Computed values

Q: What does DFT (r2SCAN) give for Sn5GeSi3C3 (Cm, #8)?
A: The lowest optical phonon at the zone centre (negative if imaginary) is 73.35 cm⁻¹.

Task: estimate the DFT (LDA) result for InGaSb2 (Pmm2, #25).
Answer: lowest optical phonon at the zone centre (negative if imaginary) 30.97 cm⁻¹

Q: What does DFT-PBEsol give for AuIn3 (Pmm2, #25)?
A: The lowest optical phonon at the zone centre (negative if imaginary) is 10.66 cm⁻¹.

Task: estimate the PET-MAD-S 1.6 (machine-learned potential) result for W4MoC4 (I4/m, #87) (cell parameters taken from Ta4MoC4).
Answer: lowest optical phonon at the zone centre (negative if imaginary) -52.71 cm⁻¹

Q: What does r2SCAN+D3(BJ) give for Sn3SeS5 (R3)?
A: The lowest optical phonon at the zone centre (negative if imaginary) is 73.47 cm⁻¹.

Q: What does rVV10 give for RuO4 (I-42m, #121) (under an applied pressure of 6 GPa)?
A: The lowest optical phonon at the zone centre (negative if imaginary) is 162.1 cm⁻¹.

Q: What does PET-OMat-S (machine-learned potential) give for BaCaBeSb2 (Cmc21, #36) (-1.6% (100) biaxial strain)?
A: The lowest optical phonon at the zone centre (negative if imaginary) is 52.46 cm⁻¹.

Task: estimate the PET-OMat-S (machine-learned potential) result for Pd8Te (I4/mmm) (+2% uniaxial strain along [001], other dimensions held).
Answer: lowest optical phonon at the zone centre (negative if imaginary) 45.27 cm⁻¹

Task: estimate the DFT (r2SCAN) result for CaInO2I (C2/m).
Answer: lowest optical phonon at the zone centre (negative if imaginary) 47.59 cm⁻¹

Q: What does PET-OMAD-S (machine-learned potential) give for Mg4RhCd (P4/mmm, #123) (remark: doubtful: it relaxed to a cell whose proportions differ from the given one's by over 8%)?
A: The lowest optical phonon at the zone centre (negative if imaginary) is 66.45 cm⁻¹.

Task: estimate the MACE-MPA-0 (machine-learned potential) result for Cd2Zn2S3Te (R3m, #160) (-1% (0001) biaxial strain).
Answer: lowest optical phonon at the zone centre (negative if imaginary) 25.95 cm⁻¹

Task: estimate the SOGGA11 result for Zr2As (I4/mmm, #139).
Answer: lowest optical phonon at the zone centre (negative if imaginary) 88.99 cm⁻¹